First-principles data

Calculations on the (10-10) surface of Mg2Co3Ga in P63/mmc (4.2 Å film) with DFT-r2SCAN yield a vacuum work function of 3.45 eV. With HISS, we obtain for a (11-20) slab of Tl2CrF6 in P-3m1, No. 164 (8.7 Å film) an E_vac − E_CBM of 5.79 eV. With DFT-PBEsol, we obtain for a (100) slab of NdNi2P2 in I4/mmm, No. 139 (3.9 Å film) a mean density of states in a window of roughly ±0.2 eV centred on E_F of 1.987 states/eV per atom, a spin polarization near the Fermi level of 76.71 % and a maximum atom-resolved spin moment of 3.217 μB. Calculations on Fe2Nb2O7 in C2/m, No. 12 with DFT-r2SCAN yield a maximum atom-resolved spin moment of 3.560 μB. Calculations on Pd5Se in C2/m, No. 12 with r²SCAN+D3(BJ) yield a mean density of states in a window of roughly ±0.2 eV centred on E_F of 0.716 states/eV per atom. With DFT-r2SCAN, we obtain for ZrTi3V2C6 in C2/m an enthalpy of formation of -0.83 eV atom⁻¹. With rVV10, we obtain for Mg_W in 2H-WS2 (1 in 8) (remark: doubtful) a M_tot per cell of 0.322 μB and a maximum atom-resolved spin moment of 0.062 μB. Calculations on Hg7BiO8 in P1, No. 1 (middle pair) with HSE06+D3(BJ) (remark: doubtful: it includes the strain energy of another functional's geometry) yield a pair interaction energy (negative = attractive) of -1.265 eV. With DFT-r2SCAN, we obtain for SrMo15 in R-3m, No. 166 (close pair) a mean density of states in a window of roughly ±0.4 eV centred on E_F of 0.599 states/eV per atom. Calculations on a (100) slab of GeSiC in I-4m2, No. 119 (6.6 Å film) with DFT-r2SCAN (remark: doubtful) yield a vacuum work function of 4.54 eV. With r²SCAN+SOC, we obtain for PtAgBi2 in P-3m1 a mean density of states in a window of roughly ±0.2 eV centred on E_F of 0.399 states/eV per atom and a mean Fermi speed of 6.109 10⁵ m/s. Calculations on a neutral Se vacancy (site 1 of 2) in Hg4SSe2Te in P1 (32-atom cell, from the pure elements) with MS1 (remark: doubtful: it includes the strain energy of another functional's geometry) yield a ΔE_f of 1.12 eV.